Relaxed structures from a DFT study of these cases:
- C on O's site with added H near the interface of amorphous SiO2 on amorphous InGaZnO4
- C on O's site near the interface of amorphous SiO2 on amorphous InGaZnO4

They can include metastable forms and reference structures, such as a clean host or a free molecule. Learned potentials proposed many of the starting structures, and made any amorphous part.

A periodic cell (CGa20HIn20O149Si35Zn20, net moment 1 μB), relaxed in HSE06:
246
Lattice="11 0 0 0 11 0 0 0 26.3236" pbc="T T T"
O 6.78 4.635 0
Si 9.08 10.114 0.037
O 9.57 0.593 0.242
O 6.609 1.976 0.416
O 1.647 7.463 0.414
O 4.55 3.825 0.53
Zn 8.768 2.209 0.592
Zn 0.373 5.877 0.583
Ga 6.171 0.226 0.662
O 2.154 2.503 0.756
O 2.082 10.372 0.809
In 5.249 5.863 0.85
O 9.396 6.169 0.987
O 6.352 7.62 1.137
O 9.486 9.187 1.275
In 8.288 7.658 1.854
Ga 1.37 8.761 1.881
Zn 2.966 3.918 2.016
In 1.968 1.024 2.235
O 9.068 3.265 2.179
O 1.024 4.794 2.205
H 10.545 6.95 2.273
O 6.158 10.795 2.436
O 4.352 5.433 2.692
O 3.009 8.514 2.829
Zn 4.835 9.362 2.768
Ga 10.71 3.615 2.874
C 0.166 7.556 2.927
O 0.929 10.316 3.149
O 6.045 2.865 3.193
O 0.461 2.017 3.309
O 3.638 10.982 3.326
Zn 7.912 2.509 3.491
O 3.142 2.572 3.461
O 8.131 8.502 3.747
Ga 5.606 4.54 3.792
Zn 3.773 7.007 3.832
Zn 7.534 10.317 3.829
In 5.133 1.223 4.035
O 7.071 5.633 3.977
Zn 0.831 5.871 4.094
O 8.635 0.861 4.236
Ga 2.397 9.922 4.201
O 5.23 8.222 4.372
O 10.404 4.496 4.54
In 10.717 0.598 4.649
In 10.042 8.111 4.716
O 2.513 6.131 4.974
Zn 6.916 7.394 4.99
Ga 2.632 2.22 5.202
O 6.272 10.91 5.263
O 1.828 0.565 5.424
In 8.457 4.931 5.423
O 4.825 4.567 5.467
O 7.363 3.143 5.598
O 2.685 9.013 5.722
O 10.537 9.814 5.688
O 4.328 1.884 5.92
O 8.718 6.933 5.889
Zn 5.178 9.347 6.023
O 0.286 6.98 6.129
O 10.175 1.821 6.327
O 1.927 3.566 6.292
Ga 3.234 4.973 6.335
In 7.994 1.225 6.36
Zn 10.92 3.618 6.386
Ga 1.971 7.53 6.554
Ga 5.712 3.506 6.745
O 6.324 7.945 7.017
O 9.51 4.761 7.321
In 2.074 10.482 7.28
O 3.086 6.386 7.482
Ga 10.065 6.626 7.503
O 8.223 10.523 7.517
O 6.194 1.83 7.618
Zn 10.096 9.817 7.57
O 4.317 10.158 7.579
Ga 4.564 0.98 7.688
O 6.653 4.899 7.678
O 4.053 3.882 7.918
Ga 7.608 8.848 7.961
O 2.797 1.264 8.194
O 1.657 8.617 8.194
O 9.3 8.129 8.297
Zn 10.408 1.63 8.364
Zn 5.742 6.62 8.42
O 0.371 10.96 8.449
O 8.542 2.218 8.469
Ga 2.438 3.024 8.469
Ga 8.017 4.018 8.62
O 0.602 3.245 8.756
O 0.418 6.155 8.793
Ga 6.876 1.47 9.409
In 2.332 6.966 9.424
O 4.394 7.644 9.527
O 5.08 0.711 9.689
Ga 10.818 4.679 9.662
O 6.895 9.104 9.651
In 4.802 9.62 9.752
O 6.67 3.292 9.939
Zn 4.876 4.078 9.852
O 8.986 4.896 9.944
Zn 0.948 9.642 9.993
O 3.158 3.018 10.265
O 6.316 6.108 10.444
O 3.524 5.556 10.584
O 2.89 10.126 10.756
O 7.699 0.711 10.866
In 8.39 9.679 10.949
O 10.337 10.355 10.857
In 3.176 1.122 11.014
O 1.411 8 11.102
Ga 7.961 5.83 11.229
O 0.562 4.969 11.333
Ga 4.808 6.731 11.332
O 9.791 2.508 11.45
Zn 2.396 4.279 11.535
O 8.995 7.272 11.69
In 7.763 2.65 11.829
Ga 10.609 0.9 11.859
O 1.307 1.591 11.998
O 4.774 8.484 12.074
O 5.739 2.503 12.361
In 0.152 6.903 12.353
Zn 10.594 3.835 12.624
O 7.621 4.629 12.587
In 2.711 8.913 12.736
O 7.594 9.47 12.851
O 3.628 1.137 13.081
O 4.587 5.708 13.089
O 9.947 0.038 13.416
O 2.209 6.854 13.386
Si 5.139 1.54 13.548
O 2.48 4.166 13.469
Ga 5.766 9.193 13.545
Zn 8.525 7.881 13.561
O 5.944 0.129 13.656
O 10.257 5.493 13.655
O 10.422 8.377 13.699
Zn 7.925 0.194 13.768
O 1.383 10.126 13.764
In 5.981 4.223 13.898
Si 3.135 5.621 13.904
In 1.929 2.057 14.009
O 8.246 2.089 14.012
Si 10.849 9.869 14.149
O 10.879 2.681 14.157
O 6.656 7.765 14.431
O 4.08 9.215 14.515
O 5.142 2.541 14.786
Si 9.486 2.538 14.979
Si 9.766 5.444 15.191
O 8.66 6.634 15.406
O 9.103 4.016 15.536
O 6.366 5.299 15.534
O 3.417 5.648 15.494
Si 7.013 6.725 15.636
O 10.353 10.01 15.703
O 2.093 1.978 15.982
O 0.032 5.688 16.142
Si 4.054 9.688 16.079
O 9.729 1.533 16.215
O 5.366 10.612 16.25
O 2.739 10.492 16.531
O 7.885 10.776 16.457
Si 9.494 10.996 16.647
Si 3.578 5.125 17.021
O 4.361 3.737 17.073
O 6.674 7.379 17.069
O 4.253 8.458 17.09
Si 6.492 0.195 17.221
Si 2.455 0.977 17.157
O 6.296 1.79 17.379
O 2.079 4.977 17.639
Si 0.554 5.507 17.644
Si 4.945 2.521 17.928
Si 5.274 7.492 17.878
O 3.776 1.407 18.01
O 4.452 6.114 17.964
O 1.254 0.905 18.239
O 9.91 10.736 18.173
O 0.501 6.984 18.31
O 10.569 4.518 18.474
O 6.416 10.532 18.691
Si 10.894 0.683 19.05
O 10.037 2.04 19.274
O 5.73 8.08 19.325
O 5.355 3.075 19.4
O 2.541 8.107 19.604
Si 10.305 3.55 19.741
Si 1.111 7.359 19.742
Si 5.834 9.615 19.876
O 4.307 9.944 20.323
O 3.097 3.953 20.376
O 0.128 8.354 20.549
O 0.223 10.995 20.464
O 0.626 3.469 20.65
Si 4.677 3.83 20.635
O 1.335 5.989 20.557
O 9.096 4.105 20.689
O 5.204 5.352 20.821
Si 3.285 8.82 20.859
Si 1.755 4.518 21.041
O 6.719 9.851 21.193
Si 0.562 9.701 21.352
O 3.991 7.639 21.729
O 2.14 9.579 21.711
O 4.94 3.009 21.998
Si 4.961 6.386 22.035
Si 8.791 3.988 22.274
O 6.424 6.939 22.38
O 7.513 3.051 22.527
O 1.903 4.606 22.635
O 10.779 9.802 22.741
Si 6.706 10.387 22.736
O 8.838 8.037 22.823
O 6.055 0.861 22.887
Si 6.08 2.457 22.991
O 10.122 3.471 23.027
O 8.485 5.428 23.008
O 8.278 10.585 23.113
Si 7.785 6.891 23.2
O 4.329 5.522 23.281
Si 9.379 9.455 23.425
O 5.957 9.355 23.692
Si 2.869 5.039 23.828
O 5.73 2.947 24.501
O 2.268 6.387 24.516
Si 10.485 3.517 24.608
O 2.88 3.73 24.803
O 7.478 6.958 24.803
O 0.634 2.43 24.91
O 2.77 9.123 24.969
O 9.612 9.361 25.012
O 2.833 0.937 25.113
O 10.815 5.009 25.198
O 9.039 3.272 25.334
Si 2.16 2.405 25.456
Si 2.718 7.578 25.51
In 6.042 8.519 25.514
In 8.614 5.34 25.641
Si 3.07 10.483 25.835
O 4.276 7.248 25.918
Si 5.869 3.286 26.077
O 7.395 10.081 26.215
O 4.657 10.368 26.298

A periodic cell (CGa20HIn20O149Si35Zn20, net moment 1 μB), relaxed in HSE06:
246
Lattice="11 0 0 0 11 0 0 0 26.3236" pbc="T T T"
O 6.766 4.664 0.048
Si 8.985 10.089 0.051
O 9.534 0.541 0.31
O 6.589 1.996 0.425
O 1.666 7.457 0.392
O 4.531 3.842 0.515
Ga 6.134 0.246 0.64
Zn 8.77 2.186 0.59
Zn 0.325 5.941 0.699
O 2.191 2.462 0.757
In 5.189 5.879 0.841
O 2.09 10.355 0.787
O 9.38 6.163 1.116
O 6.25 7.659 1.182
O 9.216 9.142 1.309
Ga 1.529 8.743 1.836
Zn 2.976 3.895 2.01
In 8.153 7.539 1.985
In 1.983 1 2.237
O 9.082 3.251 2.174
O 1.047 4.754 2.18
H 10.397 8.199 2.353
O 6.169 10.794 2.411
O 4.346 5.424 2.698
O 3.1 8.486 2.809
Zn 4.911 9.314 2.755
Ga 10.722 3.6 2.876
C 0.182 7.672 2.916
O 0.959 10.263 3.136
O 6.05 2.868 3.186
O 0.466 1.991 3.297
O 3.655 10.962 3.308
Zn 7.914 2.501 3.475
O 3.151 2.552 3.458
Ga 5.626 4.548 3.78
O 8.099 8.496 3.824
Zn 7.547 10.325 3.811
O 7.093 5.661 3.928
Zn 0.839 5.979 3.881
Zn 3.795 6.987 3.873
In 5.133 1.222 4.022
O 8.641 0.864 4.236
Ga 2.426 9.914 4.203
O 5.237 8.206 4.402
O 10.427 4.531 4.507
In 10.724 0.594 4.652
In 10.011 8.098 4.758
O 2.462 6.131 4.945
Zn 6.902 7.382 5.066
Ga 2.641 2.211 5.202
O 6.275 10.916 5.247
O 1.841 0.551 5.412
In 8.486 4.922 5.387
O 4.833 4.601 5.455
O 7.362 3.163 5.585
O 2.689 9.001 5.72
O 10.522 9.822 5.689
O 4.341 1.895 5.913
O 8.696 6.906 5.918
Zn 5.188 9.362 6.025
O 0.253 7.015 6.149
O 10.186 1.846 6.307
O 1.935 3.558 6.284
Zn 10.936 3.648 6.341
Ga 3.214 4.982 6.297
In 7.997 1.24 6.354
Ga 1.948 7.526 6.542
Ga 5.705 3.524 6.741
O 6.322 7.956 7.04
O 9.52 4.753 7.311
In 2.085 10.48 7.281
O 3.061 6.378 7.462
Ga 10.054 6.62 7.524
O 8.218 10.535 7.517
O 6.202 1.842 7.609
Zn 10.094 9.826 7.578
O 4.32 10.167 7.573
Ga 4.573 0.99 7.689
O 6.652 4.905 7.685
O 4.059 3.89 7.91
Ga 7.608 8.863 7.978
O 2.803 1.273 8.179
O 1.661 8.622 8.197
Zn 10.427 1.65 8.339
O 9.297 8.138 8.304
Zn 5.754 6.617 8.435
O 0.377 10.971 8.436
O 8.552 2.219 8.455
Ga 2.449 3.032 8.466
Ga 8.027 4.019 8.607
O 0.618 3.249 8.764
O 0.415 6.159 8.804
Ga 6.89 1.471 9.401
In 2.336 6.966 9.417
O 4.395 7.646 9.522
O 5.089 0.715 9.679
Ga 10.825 4.675 9.669
O 6.896 9.111 9.665
Zn 4.887 4.077 9.845
In 4.803 9.623 9.753
O 6.682 3.292 9.935
O 8.99 4.902 9.935
Zn 0.954 9.641 9.988
O 3.17 3.02 10.263
O 6.317 6.11 10.449
O 3.526 5.558 10.581
O 2.895 10.133 10.752
O 10.345 10.36 10.85
O 7.708 0.714 10.862
In 3.178 1.127 11.018
In 8.399 9.682 10.957
O 1.418 8.001 11.103
Ga 7.965 5.829 11.227
O 0.567 4.968 11.339
Ga 4.806 6.732 11.335
O 9.795 2.515 11.45
Zn 2.403 4.278 11.535
O 8.998 7.271 11.691
In 7.765 2.651 11.827
Ga 10.613 0.905 11.852
O 1.31 1.598 12
O 4.772 8.485 12.075
O 5.741 2.503 12.36
In 0.156 6.903 12.352
Zn 10.6 3.836 12.631
O 7.624 4.629 12.587
In 2.711 8.913 12.738
O 7.597 9.47 12.856
O 3.628 1.139 13.085
O 4.586 5.708 13.091
O 9.947 0.04 13.407
O 2.209 6.854 13.389
Si 5.141 1.542 13.549
O 2.482 4.165 13.471
Ga 5.766 9.194 13.547
Zn 8.527 7.879 13.564
O 5.945 0.13 13.653
O 10.261 5.495 13.66
O 10.424 8.38 13.695
Zn 7.926 0.195 13.77
O 1.383 10.13 13.764
In 5.984 4.225 13.898
Si 3.135 5.62 13.907
In 1.93 2.057 14.017
O 8.247 2.089 14.013
Si 10.849 9.872 14.144
O 10.88 2.68 14.163
O 6.654 7.767 14.435
O 4.079 9.215 14.517
O 5.144 2.543 14.786
Si 9.485 2.539 14.982
Si 9.766 5.444 15.194
O 8.659 6.636 15.406
O 9.101 4.017 15.537
O 6.365 5.301 15.535
O 3.414 5.649 15.498
Si 7.012 6.726 15.639
O 10.348 10.014 15.697
O 2.082 1.972 15.993
Si 4.053 9.688 16.082
O 9.725 1.534 16.22
O 0.028 5.687 16.152
O 5.364 10.615 16.246
O 2.738 10.489 16.539
O 7.882 10.776 16.462
Si 9.492 10.995 16.648
Si 3.575 5.128 17.026
O 4.356 3.739 17.075
O 6.675 7.378 17.074
O 4.256 8.46 17.094
Si 6.488 0.197 17.222
Si 2.452 0.973 17.168
O 6.293 1.792 17.375
O 2.077 4.982 17.646
Si 0.548 5.501 17.654
Si 4.944 2.523 17.929
Si 5.276 7.494 17.883
O 3.774 1.41 18.016
O 4.452 6.117 17.968
O 9.912 10.726 18.171
O 1.256 0.895 18.258
O 0.484 6.975 18.328
O 10.569 4.501 18.478
O 6.401 10.536 18.691
Si 10.89 0.668 19.061
O 10.03 2.023 19.284
O 5.731 8.084 19.331
O 5.365 3.079 19.397
O 2.526 8.099 19.615
Si 10.309 3.534 19.747
Si 1.1 7.345 19.758
Si 5.826 9.62 19.881
O 4.296 9.937 20.33
O 3.113 3.95 20.382
O 0.206 10.971 20.475
O 0.641 3.44 20.639
Si 4.694 3.831 20.638
O 1.333 5.969 20.562
O 0.119 8.331 20.579
O 9.117 4.1 20.709
O 5.219 5.354 20.826
Si 3.275 8.813 20.868
Si 1.76 4.497 21.037
O 6.714 9.875 21.193
Si 0.549 9.685 21.374
O 3.985 7.63 21.733
O 2.13 9.569 21.725
O 4.967 3.008 21.998
Si 4.958 6.381 22.044
Si 8.803 3.991 22.293
O 6.411 6.936 22.421
O 7.541 3.029 22.536
O 1.893 4.571 22.632
Si 6.697 10.387 22.745
O 10.771 9.788 22.768
O 6.058 0.864 22.927
O 8.831 8.024 22.856
Si 6.1 2.462 23.003
O 8.468 5.424 23.017
O 10.137 3.505 23.064
O 8.268 10.567 23.133
Si 7.777 6.88 23.233
O 4.315 5.505 23.276
Si 9.371 9.443 23.456
O 5.925 9.341 23.669
Si 2.855 5.023 23.818
O 5.75 2.987 24.504
O 2.24 6.381 24.477
Si 10.466 3.558 24.651
O 2.866 3.723 24.804
O 7.475 6.954 24.842
O 2.747 9.12 24.931
O 0.604 2.464 24.969
O 9.595 9.349 25.048
O 2.784 0.928 25.072
O 10.775 5.049 25.268
O 9.015 3.291 25.361
Si 2.145 2.401 25.459
Si 2.707 7.571 25.457
In 6.02 8.528 25.502
In 8.616 5.363 25.73
Si 3.052 10.483 25.793
O 4.265 7.244 25.857
Si 5.868 3.311 26.085
O 7.325 10.135 26.113
O 4.631 10.385 26.26

A periodic cell (CGa20HIn20O149Si35Zn20, charge -1), relaxed in HSE06:
246
Lattice="11 0 0 0 11 0 0 0 26.3236" pbc="T T T"
O 9.53 0.683 0.024
O 6.786 4.66 0.022
O 6.566 2.015 0.431
O 1.65 7.438 0.441
O 4.535 3.898 0.525
Ga 6.116 0.262 0.648
Zn 8.752 2.254 0.578
Zn 0.377 5.866 0.602
O 2.227 2.413 0.715
O 2.049 10.352 0.805
In 5.304 5.917 0.915
O 9.412 6.235 0.921
O 6.448 7.65 1.125
O 9.401 9.395 1.29
In 8.414 7.739 1.886
Zn 2.982 3.881 1.96
Ga 1.274 8.68 1.958
O 1.077 4.671 2.09
In 1.971 0.983 2.225
O 9.092 3.277 2.167
H 10.475 6.87 2.343
O 6.13 10.825 2.421
O 4.375 5.459 2.722
O 2.988 8.514 2.845
Zn 4.826 9.371 2.78
Ga 10.749 3.605 2.863
C 0.111 7.478 2.977
O 6.055 2.888 3.209
O 0.924 10.314 3.178
O 0.476 1.996 3.299
O 3.636 10.976 3.35
Zn 7.923 2.549 3.483
O 3.16 2.568 3.457
Ga 5.616 4.56 3.816
O 8.062 8.543 3.766
Zn 7.535 10.359 3.798
Zn 0.931 5.954 3.913
Zn 3.754 7.015 3.857
In 5.125 1.243 4.029
O 7.085 5.644 3.986
O 8.633 0.9 4.223
Ga 2.397 9.897 4.203
O 5.208 8.235 4.386
O 10.447 4.486 4.523
In 10.718 0.598 4.645
In 10.048 8.139 4.68
O 2.521 6.112 5.016
Zn 6.918 7.412 4.981
Ga 2.626 2.215 5.192
O 6.284 10.944 5.259
O 1.816 0.57 5.443
In 8.521 4.964 5.384
O 4.841 4.572 5.493
O 7.393 3.188 5.621
O 2.666 9.018 5.746
O 10.431 9.856 5.705
O 4.315 1.875 5.921
O 8.715 6.956 5.907
Zn 5.194 9.374 6.011
O 0.268 7.07 6.19
In 7.999 1.238 6.338
O 10.177 1.844 6.32
O 1.943 3.545 6.326
Zn 10.933 3.644 6.335
Ga 3.241 4.965 6.354
Ga 1.972 7.517 6.561
Ga 5.755 3.538 6.758
O 6.315 7.965 7.022
O 9.526 4.781 7.331
In 2.075 10.492 7.286
O 3.077 6.376 7.51
Ga 10.049 6.669 7.511
O 6.204 1.854 7.609
Zn 10.064 9.853 7.582
O 4.332 10.174 7.571
O 8.174 10.58 7.591
Ga 4.573 1 7.674
O 6.651 4.922 7.728
O 4.069 3.88 7.933
Ga 7.594 8.87 7.961
O 2.812 1.257 8.237
O 1.7 8.643 8.244
Zn 10.429 1.66 8.337
O 9.28 8.166 8.335
Zn 5.748 6.633 8.425
O 0.366 10.976 8.448
O 8.56 2.233 8.473
Ga 2.448 3.025 8.465
Ga 8.046 4.032 8.609
O 0.621 3.255 8.784
O 0.4 6.197 8.832
Ga 6.917 1.455 9.384
In 2.338 6.966 9.438
O 4.407 7.642 9.541
O 5.11 0.712 9.68
Ga 10.829 4.695 9.661
O 6.881 9.08 9.662
In 4.799 9.626 9.718
Zn 4.899 4.074 9.845
O 6.69 3.277 9.943
O 8.996 4.883 9.966
Zn 0.961 9.627 9.973
O 3.177 3.022 10.274
O 6.321 6.095 10.468
O 3.527 5.56 10.6
O 2.913 10.122 10.764
O 7.723 0.698 10.865
In 8.403 9.653 10.918
O 10.353 10.324 10.861
In 3.194 1.12 10.992
O 1.425 8 11.129
Ga 7.968 5.821 11.239
O 0.571 4.962 11.344
Ga 4.814 6.729 11.337
O 9.801 2.492 11.459
Zn 2.406 4.274 11.538
O 9.007 7.261 11.697
Ga 10.618 0.88 11.841
In 7.769 2.654 11.802
O 1.316 1.569 11.992
O 4.774 8.463 12.099
O 5.756 2.497 12.373
In 0.163 6.89 12.357
Zn 10.604 3.82 12.623
O 7.635 4.62 12.601
In 2.717 8.908 12.733
O 7.596 9.457 12.827
O 3.639 1.131 13.073
O 4.593 5.691 13.105
O 9.96 0.029 13.41
O 2.213 6.841 13.404
O 2.484 4.151 13.477
Ga 5.774 9.185 13.544
Si 5.147 1.53 13.551
Zn 8.533 7.883 13.557
O 5.952 0.118 13.657
Zn 7.935 0.195 13.69
O 10.261 5.479 13.659
O 10.429 8.366 13.707
O 1.393 10.115 13.783
In 5.99 4.209 13.899
Si 3.139 5.606 13.911
In 1.934 2.036 13.997
O 8.252 2.076 14.006
O 10.887 2.671 14.164
Si 10.855 9.859 14.15
O 6.681 7.774 14.45
O 4.088 9.207 14.523
O 5.147 2.528 14.793
Si 9.488 2.521 14.974
Si 9.771 5.424 15.192
O 8.672 6.617 15.423
O 9.103 3.998 15.537
O 6.368 5.298 15.533
O 3.415 5.637 15.505
Si 7.027 6.717 15.643
O 10.348 9.999 15.702
O 2.094 1.952 15.975
O 0.042 5.659 16.142
Si 4.061 9.679 16.082
O 9.725 1.519 16.216
O 5.362 10.617 16.252
O 2.739 10.469 16.543
O 7.883 10.758 16.487
Si 9.491 10.982 16.648
Si 3.581 5.12 17.03
O 4.361 3.731 17.084
O 6.688 7.362 17.083
O 4.271 8.451 17.094
Si 6.489 0.19 17.228
Si 2.457 0.959 17.155
O 6.3 1.787 17.385
Si 0.553 5.489 17.647
O 2.084 4.976 17.655
Si 4.943 2.509 17.932
Si 5.286 7.484 17.885
O 3.777 1.394 18.007
O 4.459 6.109 17.971
O 1.261 0.893 18.244
O 9.921 10.717 18.171
O 0.476 6.969 18.309
O 10.575 4.493 18.474
O 6.39 10.532 18.697
Si 10.9 0.663 19.051
O 10.043 2.019 19.275
O 5.733 8.075 19.334
O 5.344 3.051 19.41
O 2.515 8.098 19.595
Si 10.304 3.53 19.744
Si 1.089 7.344 19.74
Si 5.814 9.613 19.882
O 4.28 9.925 20.318
O 3.083 3.931 20.384
O 1.322 5.972 20.546
O 0.222 10.974 20.465
Si 4.664 3.808 20.643
O 0.108 8.336 20.553
O 0.618 3.457 20.663
O 9.084 4.081 20.674
O 5.19 5.331 20.809
Si 3.263 8.798 20.856
Si 1.747 4.509 21.052
O 6.689 9.876 21.197
Si 0.546 9.681 21.361
O 3.965 7.609 21.712
O 2.123 9.552 21.717
O 4.929 2.991 22.006
Si 4.95 6.369 22.022
Si 8.78 3.981 22.263
O 6.411 6.945 22.327
O 7.501 3.043 22.515
O 1.901 4.625 22.64
O 10.763 9.789 22.748
Si 6.688 10.39 22.749
O 8.819 8.036 22.785
O 6.042 0.864 22.932
Si 6.073 2.462 23.01
O 10.113 3.472 23.015
O 8.469 5.434 22.954
O 8.267 10.584 23.093
Si 7.764 6.891 23.161
O 4.338 5.501 23.271
Si 9.352 9.443 23.417
O 5.948 9.334 23.682
Si 2.886 5.007 23.841
O 5.733 2.989 24.507
Si 10.473 3.541 24.601
O 2.313 6.338 24.57
O 2.9 3.659 24.758
O 7.446 6.952 24.756
O 0.614 2.448 24.916
O 2.771 0.873 25.037
O 2.756 9.082 24.972
O 9.546 9.33 25.006
O 10.816 5.031 25.169
O 9.013 3.321 25.311
Si 2.151 2.352 25.422
In 6.05 8.532 25.528
In 8.606 5.381 25.625
Si 2.73 7.553 25.556
Si 3.025 10.456 25.831
O 4.295 7.267 25.969
Si 5.853 3.333 26.088
O 7.34 10.167 26.14
Si 9.02 10.2 26.295
O 4.617 10.384 26.289

A periodic cell (CGa20HIn20O149Si35Zn20, charge -1), relaxed in HSE06:
246
Lattice="11 0 0 0 11 0 0 0 26.3236" pbc="T T T"
O 6.801 4.645 0.013
O 7.474 10.039 0.025
Si 9.145 10.157 0.004
O 9.588 0.635 0.245
O 6.636 1.978 0.443
O 1.448 7.596 0.42
O 4.571 3.838 0.523
Zn 8.794 2.258 0.625
Zn 0.348 5.837 0.609
Ga 6.201 0.228 0.724
O 2.218 2.465 0.695
O 2.15 10.558 0.704
O 9.38 6.251 0.79
In 5.279 5.88 0.91
O 9.737 9.185 1.175
O 6.387 7.681 1.263
Ga 0.515 8.634 1.816
In 8.456 7.641 1.935
Zn 2.98 3.852 1.966
O 1.05 4.646 2.101
In 1.989 0.95 2.212
O 9.065 3.299 2.211
O 6.114 10.7 2.466
H 10.271 6.418 2.602
Zn 5.183 8.926 2.618
O 4.427 5.33 2.72
O 3.322 8.266 2.656
Ga 10.763 3.518 2.868
C 10.859 7.242 3.009
O 0.927 10.021 3.041
O 0.358 1.818 3.144
O 6.026 2.734 3.237
O 3.514 10.962 3.347
Zn 7.91 2.475 3.491
O 3.069 2.584 3.471
O 8.051 8.515 3.747
Ga 5.658 4.431 3.822
Ga 2.541 9.484 3.8
Zn 0.936 5.879 3.947
Zn 3.853 6.863 3.877
Zn 7.522 10.315 3.888
In 5.069 1.079 4.039
O 7.128 5.535 3.962
O 8.628 0.849 4.241
O 5.286 8.099 4.473
O 10.503 4.363 4.555
In 10.717 0.569 4.681
In 10.02 8.065 4.751
O 2.527 6.066 4.999
Zn 6.954 7.296 5.034
Ga 2.621 2.214 5.21
O 6.279 10.883 5.317
In 8.572 4.87 5.373
O 1.665 0.702 5.5
O 4.854 4.535 5.489
O 7.384 3.149 5.629
O 2.58 9.005 5.57
O 10.37 9.816 5.691
O 4.299 1.815 5.91
O 8.697 6.866 5.923
Zn 5.202 9.295 6.031
O 0.277 7.013 6.201
O 10.114 1.816 6.346
In 7.979 1.204 6.366
O 1.962 3.548 6.387
Zn 10.955 3.578 6.414
Ga 3.264 4.956 6.369
Ga 1.989 7.526 6.51
Ga 5.762 3.521 6.776
O 6.335 7.934 7.086
In 2.059 10.486 7.157
O 9.535 4.739 7.351
O 3.114 6.402 7.476
Ga 10.067 6.615 7.537
O 4.298 10.132 7.541
O 6.19 1.828 7.616
Zn 10.071 9.815 7.587
O 8.187 10.555 7.629
Ga 4.561 0.959 7.657
O 6.658 4.9 7.739
O 4.082 3.866 7.931
Ga 7.605 8.85 8.011
O 2.809 1.22 8.241
O 1.717 8.64 8.163
O 9.295 8.124 8.328
Zn 10.403 1.606 8.359
Ga 2.44 2.993 8.43
O 0.378 10.942 8.425
O 8.544 2.213 8.514
Zn 5.762 6.61 8.455
Ga 8.044 4.015 8.628
O 0.603 3.213 8.783
O 0.424 6.153 8.835
Ga 6.897 1.449 9.404
In 2.34 6.972 9.402
O 4.398 7.639 9.552
O 5.103 0.688 9.675
Ga 10.83 4.657 9.671
O 6.884 9.081 9.701
In 4.789 9.616 9.709
Zn 4.88 4.064 9.841
Zn 0.973 9.652 9.939
O 6.672 3.275 9.954
O 8.996 4.887 9.972
O 3.156 3.02 10.254
O 6.324 6.11 10.474
O 3.528 5.557 10.588
O 2.902 10.119 10.764
O 10.352 10.346 10.85
O 7.702 0.709 10.898
In 8.401 9.68 10.947
In 3.177 1.119 10.969
O 1.412 8.01 11.092
Ga 7.97 5.834 11.242
O 0.568 4.963 11.347
Ga 4.805 6.733 11.338
O 9.797 2.509 11.461
Zn 2.403 4.277 11.524
O 9.005 7.276 11.702
Ga 10.612 0.894 11.842
In 7.765 2.671 11.807
O 1.31 1.577 11.987
O 4.764 8.47 12.104
In 0.156 6.909 12.336
O 5.751 2.518 12.38
Zn 10.599 3.839 12.627
O 7.633 4.637 12.607
In 2.708 8.924 12.718
O 7.595 9.469 12.853
O 3.634 1.144 13.054
O 4.587 5.703 13.103
O 9.955 0.042 13.412
O 2.208 6.858 13.386
Si 5.136 1.543 13.547
O 2.477 4.166 13.466
Ga 5.765 9.197 13.545
Zn 8.531 7.891 13.566
O 5.943 0.134 13.659
Zn 7.925 0.214 13.706
O 10.258 5.504 13.654
O 10.428 8.38 13.711
O 1.389 10.128 13.784
In 5.98 4.219 13.899
Si 3.13 5.621 13.901
In 1.935 2.052 13.984
O 8.249 2.095 14.011
O 10.887 2.69 14.163
Si 10.851 9.875 14.154
O 6.66 7.777 14.448
O 4.08 9.241 14.524
O 5.129 2.536 14.794
Si 9.488 2.547 14.971
Si 9.766 5.448 15.185
O 8.662 6.637 15.418
O 9.101 4.022 15.533
O 6.363 5.302 15.536
O 3.401 5.653 15.497
Si 7.014 6.726 15.64
O 10.347 10.026 15.71
O 2.107 1.984 15.962
O 0.035 5.681 16.138
Si 4.053 9.711 16.083
O 9.731 1.553 16.218
O 5.354 10.65 16.268
O 7.88 10.801 16.47
Si 9.489 0.018 16.646
O 2.732 10.501 16.554
Si 3.571 5.137 17.022
O 4.364 3.756 17.086
O 6.676 7.372 17.08
O 4.264 8.478 17.087
Si 6.491 0.222 17.23
Si 2.45 0.998 17.151
O 6.292 1.815 17.413
O 2.075 4.979 17.648
Si 0.557 5.528 17.64
Si 4.932 2.538 17.948
Si 5.273 7.505 17.877
O 3.763 1.427 18.018
O 4.437 6.135 17.965
O 1.24 0.957 18.227
O 9.9 10.786 18.181
O 0.524 7.025 18.265
O 10.56 4.577 18.5
O 6.433 10.547 18.696
Si 10.884 0.741 19.046
O 10.039 2.102 19.291
O 5.724 8.097 19.325
O 5.315 3.089 19.43
O 2.554 8.161 19.568
Si 1.127 7.408 19.696
Si 10.289 3.615 19.77
Si 5.838 9.632 19.872
O 4.313 9.986 20.305
O 3.056 3.945 20.44
O 0.217 0.052 20.459
O 1.355 6.043 20.514
O 0.134 8.406 20.488
O 0.59 3.553 20.705
Si 4.64 3.841 20.669
O 9.067 4.171 20.706
O 5.144 5.373 20.828
Si 3.286 8.866 20.834
Si 1.737 4.59 21.08
O 6.713 9.853 21.197
Si 0.562 9.74 21.316
O 3.982 7.688 21.711
O 2.138 9.627 21.677
O 4.93 3.034 22.034
Si 4.934 6.426 22.032
Si 8.773 4.019 22.294
O 6.419 6.959 22.318
O 7.502 3.068 22.519
O 1.874 4.776 22.664
O 10.778 9.797 22.703
Si 6.719 10.403 22.735
O 8.816 8.049 22.831
O 6.054 0.87 22.88
Si 6.079 2.466 23.006
O 10.108 3.492 23.02
O 8.442 5.449 23.071
O 8.3 10.626 23.062
Si 7.727 6.936 23.215
O 4.314 5.608 23.306
Si 9.375 9.477 23.387
O 6.04 9.352 23.717
Si 2.856 5.127 23.881
O 5.769 2.948 24.521
Si 10.518 3.502 24.598
O 2.291 6.434 24.658
O 0.68 2.418 24.849
O 2.897 3.769 24.77
O 7.379 6.99 24.803
O 2.954 0.999 24.965
O 2.82 9.16 24.986
O 9.621 9.413 24.968
O 10.846 4.988 25.172
O 9.065 3.248 25.32
Si 2.215 2.409 25.406
In 8.6 5.326 25.532
Si 2.668 7.67 25.647
In 6.006 8.562 25.577
Si 3.136 10.575 25.783
Si 5.892 3.29 26.099
O 4.231 7.317 26.09
O 4.755 10.415 26.198
